a collision-limit estimate on PBE0-D3(BJ) predicts that the gas-phase reaction [ZnCl(OiPr)]2 → 2 ZnCl(OiPr) (remark: not checked against measurements) has a log10 of an upper bound on the high-pressure rate constant in s⁻¹ (200 °C) of -1.5, a log10 of an upper bound on the high-pressure rate constant in s⁻¹ (300 °C) of 2.1 and a log10 of an upper bound on the high-pressure rate constant in s⁻¹ (400 °C) of 4.6.
a collision-limit estimate on ωB97M-V//PBE0-D3(BJ) predicts that the gas-phase reaction SbH2(vinyl) → SbH2 + vinyl (remark: not checked against measurements) has a log10 of an upper bound on the high-pressure rate constant in s⁻¹ (200 °C) of -11.2, a log10 of an upper bound on the high-pressure rate constant in s⁻¹ (300 °C) of -6.0 and a log10 of an upper bound on the high-pressure rate constant in s⁻¹ (400 °C) of -2.4.